First-principles data

Crystal; Symmetry; Functional; Birefringence; Refractive index
CdO3Zr; Pnma, No. 62; r2SCAN, of the electrons alone, at long wavelengths; 0.031; 2.209